First-principles data

| Crystal | Symmetry | Theory | Result | experiment |
|---|---|---|---|---|
| AlB2-type NbB₂ | - | DFT (PBE) | density 6.838 g/cm³; mean distance to the nearest neighbour 2.012 Å; lattice constant a 3.108 Å; lattice constant c 3.324 Å; mean distance from the Nb site to its 12 nearest neighbours 2.446 Å | density = 6.97 g/cm³ (hexagonal), a = 3.1, c = 3.264 Å (C32, Nb-rich) |
| AlV | No. 187 | DFT (PBEsol) | density 4.553 g/cm³; mean distance to the nearest neighbour 2.701 Å; lattice constant a 2.737 Å; lattice constant c 4.381 Å; mean distance from the Al site to its 12 nearest neighbours 2.719 Å | - |